First-principles data

Compound, Symmetry, Functional, E(lowest non-FM order) − E(FM) [meV per magnetic atom]
orthorhombic KMn2AsS, Cmcm, r²SCAN, -493
orthorhombic CoB2O4, Imm2, r²SCAN, -35